First-principles data

* InGaZnO4 in the amorphous state, Zn atom (neighbours O at 1.88, 1.92, 2.06 and 2.08 Å; nearest metal Zn at 3.03 Å; 2.51 Å from the defect) at interstitial H (charge +1; as a hydroxyl; nearest metals Zn at 2.5 Å, Ga at 2.5 Å, In at 2.6 Å, In at 3.4 Å and In at 3.4 Å): LAK ΔSCF on r2SCAN geometries (remark: not checked against measurements; a learned potential made the glass; without the cell's charged background, about 0.2 eV higher per unit of positive charge) ΔBE(Zn 2p) relative to the Zn mean in the defect-free film 0.02 eV
* amorphous In-Ga-Zn oxide (In:Ga:Zn = 1:2:1), Zn atom (neighbours O at 1.92, 1.92, 2.08 and 2.09 Å; nearest metal In at 3.21 Å; 2.5 Å from the defect) at interstitial H (charge +1; as a hydroxyl; nearest metals Zn at 2.5 Å, Zn at 2.5 Å, Zn at 2.5 Å, Ga at 3.2 Å and Ga at 3.2 Å): r2SCAN ΔSCF (remark: not checked against measurements; a learned potential made the glass; without the cell's charged background, about 0.2 eV higher per unit of positive charge) ΔBE(Zn 2p) relative to the Zn mean in the defect-free film 0.32 eV